DFT results

r2SCAN predicts that NiAs-type RhTe has an electronic density of states near the Fermi level (within about 0.2 eV) of 0.595 states/eV per atom. PBE gives IrCuAl₃ intermetallic in P3m1 (-3.6% biaxial strain in the (10-10) plane, other dimensions held) an electronic density of states near the Fermi level (within about 0.2 eV) of 0.200 states/eV per atom, a strain energy per atom of 46.68 meV atom⁻¹ and an avg. in-plane stress (+ = tension) of -14.25 GPa. rev-vdW-DF2 predicts that platinum telluride (PtTe₂) in P3̄m1 (+3% uniaxial strain along [0001]) has an electronic density of states near the Fermi level (within about 0.2 eV) of 0.438 states/eV per atom, a mean Fermi speed of 5.434 10⁵ m/s, a strain energy per atom of 2.443 meV atom⁻¹ and a longitudinal stress in uniaxial tension (+) or compression (−) of 1.019 GPa. PBEsol predicts that Sc₂Ta₂Al₃ intermetallic in P6/mmm (-1% biaxial strain in the (0001) plane) has an electronic density of states near the Fermi level (within about 0.2 eV) of 0.580 states/eV per atom, a strain energy per atom of 3.467 meV atom⁻¹ and an avg. in-plane stress (+ = tension) of -2.973 GPa. PBEsol predicts that Pb₄C₃Ge in Amm2 (+2% uniaxial strain along [001]) has an electronic density of states near the Fermi level (within about 0.2 eV) of 0.196 states/eV per atom, a strain energy per atom of 1.869 meV atom⁻¹ and a longitudinal stress in uniaxial tension (+) or compression (−) of 1.424 GPa. SCAN gives Ga₅PSb₄ in R3m (remark: doubtful) an electronic density of states near the Fermi level (within about 0.2 eV) of 0.034 states/eV per atom. PBE predicts that CoAl intermetallic in P6₃/mmc has an electronic density of states near the Fermi level (within about 0.2 eV) of 0.815 states/eV per atom, a mean Fermi speed of 3.473 10⁵ m/s, a spin polarization near the Fermi level of -37.44 %, a maximum spin magnetic moment on a single atom of 0.681 μ_B, an orientationally averaged unscreened plasma frequency of 5.319 eV and an ab-plane unscreened plasma frequency of 4.275 eV. PBE gives WSiC2 in P63mc (+3% uniaxial strain along [11-20]) an electronic density of states near the Fermi level (within about 0.2 eV) of 0.345 states/eV per atom, a strain energy per atom of 10.29 meV atom⁻¹ and a longitudinal stress in uniaxial tension (+) or compression (−) of 9.539 GPa.